First-principles data

HfNbCN (P-6m2) by DFT (PBE) => D(E) averaged from about 0.2 eV below to about 0.2 eV above EF 0.383 states/eV per atom, average vF 6.045 10⁵ m/s